Computed values

PBE gives the (10-10) surface of wurtzite GaN (5.6 Å film) an ionization potential of 5.71 eV. In experiments on GaN (P63mc), the ionisation energy is 7.5 eV (p-type; sum of electron affinity and band gap).
r2SCAN predicts that a neutral C interstitial in Re2C (P63/mmc) (24-atom cell) has a density of states within about 0.4 eV of the Fermi level of 0.296 states/eV per atom.